crystal & system & functional & shortest intermolecular d(Ti···C) [angstrom] \\
\hline
solid Ti2(C11H17)2F6 (C11H17 has SMILES CCc1c(C)c(C)[c-](C)c1C) & molecular solid crystallizing in P21/c, primitive cell containing 8 formula units & rev-vdW-DF2 & 4.32 \\